r2SCAN predicts that Al substituting for Sn (Al_Sn) in manganese tin germanide Mn3SnGe2 (space group #191) (1 in 6) has a substitution energy of -0.1 eV.
LDA predicts that Bi substituting for Sb (Bi_Sb) in CdSbP (space group #5) (1 in 8) (remark: doubtful: it includes the strain energy of another functional's geometry) has a substitution energy of 0.2 eV.
r2SCAN+SOC gives Sb substituting for Zr (Sb_Zr) (6-fold site) in Zr3AlC2 MAX phase (1 in 18) a substitution energy of 7.3 eV.
PBEsol predicts that S substituting for Cl (S_Cl) (4-fold site) in ordered Rb0.5Li0.5Cl (space group #63) (1 in 24) has a substitution energy of 3.3 eV.
HSE06 predicts that Sn substituting for Sb (Sn_Sb) in Sr3SbBr3 (space group #221) (1 in 4) (remark: doubtful: it includes the strain energy of another functional's geometry) has a substitution energy of 2.3 eV.
r2SCAN predicts that N substituting for O (site 3 of 4) in Cu4In3GaO8 (space group P2/m) (1 in 16) has a substitution energy of 4.1 eV.
r2SCAN gives Zr substituting for Hf (Zr_Hf) in Hf-Pd-Sn compound Hf2Pd9Sn (space group #123) (1 in 4) a substitution energy of 0.2 eV.
SevenNet-l3i5+D3(BJ) (machine-learned potential) predicts that Rb substituting for Sr (Rb_Sr) (4-fold site) in strontium hafnate (space group #63) (1 in 8) has a substitution energy of 3.9 eV.
r2SCAN gives Ag substituting for Si (Ag_Si) in nickel orthosilicate (space group #227) (1 in 4) a substitution energy of 9.2 eV.
HSE06 gives Ru substituting for Fe (Ru_Fe) in europium iron silicide EuFe2Si2 (space group #139) (1 in 10) (remark: doubtful: it includes the strain energy of another functional's geometry) a substitution energy of -2.0 eV.
HSE06 predicts that Ir substituting for Pt (Ir_Pt) in platinum palladium silicide Pt2PdSi4 (space group #166) (1 in 8) (remark: doubtful: it includes the strain energy of another functional's geometry) has a substitution energy of -0.1 eV.
HSE06 predicts that Si substituting for Sn in TiNi2Sn (space group Fm-3m) (1 in 8) has a substitution energy of -0.8 eV.
r2SCAN+D3(BJ)-ATM predicts that Pt substituting for Sc (Pt_Sc) in zircon-type scandium vanadate (1 in 6) (remark: doubtful: it includes the strain energy of another functional's geometry) has a substitution energy of 11.1 eV.
PBEsol gives Pd substituting for Pt (site 2 of 4) in Ca2HfPt7P3 (space group F222) (1 in 14) a substitution energy of 0.2 eV.
HSE06 gives O substituting for S in Cu2ZnSnS4 (space group I-42m) (1 in 16) (remark: doubtful: it includes the strain energy of another functional's geometry) a substitution energy of -0.4 eV.
HSE06 gives Au substituting for Sc in CrB-type ScSi (space group Cmcm) (1 in 14) a substitution energy of 2.5 eV.
r2SCAN predicts that Mn substituting for Ti (site 1 of 4) in HfTi4NbN6 (space group P3m1) (1 in 16) (remark: doubtful: the cells may differ in a second way, such as a distortion that only some of them made, so their differences needn't come from the stated change) has a substitution energy of 2.7 eV.
r2SCAN+SOC gives vanadium substituting for Zr in Zr-Ti-Zn-Ga compound ZrTiZnGa (space group #119) (1 in 8) (remark: doubtful: it includes the strain energy of another functional's geometry) a substitution energy of 0.7 eV.
r2SCAN gives Cu substituting for Ni (Cu_Ni) in Ti-Ni-Al compound Ti2Ni2Al (space group #127) (1 in 12) a substitution energy of 0.6 eV.
SevenNet-l3i5 (machine-learned potential) gives Sn substituting for P (Sn_P) (4-fold site) in β-tungsten diphosphide (1 in 24) a substitution energy of 1.6 eV.
MS1 gives As substituting for Sb (As_Sb) in Sr4SbP2 (space group #122) (1 in 4) (remark: doubtful: it includes the strain energy of another functional's geometry) a substitution energy of -0.5 eV.
MS-B86bl predicts that a substitutional Sb dopant (Sb_Co) in cobalt (space group #225) (1 in 27) (remark: doubtful: it includes the strain energy of another functional's geometry) has a substitution energy of 0.8 eV.
SevenNet-l3i5 (machine-learned potential) predicts that Se substituting for O (Se_O) (4-fold site) in calcium iridium oxide Ca5Ir3O12 (space group #189) (1 in 24) has a substitution energy of 3.0 eV.
r2SCAN+SOC gives F substituting for Cl (F_Cl) in a sheet of CdClI (1 in 12) (remark: doubtful: it includes the strain energy of another functional's geometry) a substitution energy of -1.4 eV.